First-principles data

| Compound | Space group | System | Method | Remark | Result |
|---|---|---|---|---|---|
| LaBi3Ge3Se3S9 | R3c | - | HSE06 | - | theoretical band gap 2.09 eV |
| Na2Li2Zn15 | R-3m | - | r2SCAN | - | theoretical band gap 0.00 eV |
| La2GaGe2 | C2/m | - | r2SCAN | - | electrical resistivity of a square nanowire 8 nm wide at 300 K (r2SCAN, with any SOC correction) 144.3 micro-ohm cm; electron transport relaxation time τtr at 300 K (Drude model, r2SCAN, incl. any SOC correction) 17.0 fs; r2SCAN Ziman electron-phonon resistivity at 77 K, SOC-corrected where applicable 15.55 micro-ohm cm; plasma frequency (r2SCAN, with any SOC correction) 1.85 eV; temperature coefficient of the phonon-limited resistivity at 300 K (r2SCAN, with any spin-orbit correction) 0.351 % per K; ratio of the resistivity along the least conductive direction to that along the most conductive 1.81 |
| Cs5NiO4 | P21/c | temperature: 300 | Boltzmann equation in PET-OMat, on a structure that the potential relaxed and DFT didn't | - | average phonon linewidth-to-frequency ratio at 300 K from the Boltzmann transport equation with a machine-learned interatomic potential 9.65 % |
| (13-41)-oriented LaOs3IrSb12 surface | R-3 | - | r2SCAN | may be polar | surface energy per unit area 1.17 J m⁻² |
| KInW2O8 | P-3m1 | - | HSE06 | - | theoretical direct gap Eg^dir 6.33 eV |
| BaCaNb2O6 | Pmn21 | - | r2SCAN | - | average volume per atom 13.2 Å3/atom |
| Hf6BC5 | C2/m | - | r2SCAN | - | Allen–Dynes logarithmic average frequency 36.7 meV; electron–phonon coupling constant times mean square phonon energy in r2SCAN 577 meV² |